Formula  Space group  Theory  E_form [eV/atom]
ordered Hf0.5Zr0.25Ti0.25SSe  C2/m, #12  BEEF-vdW  -1.41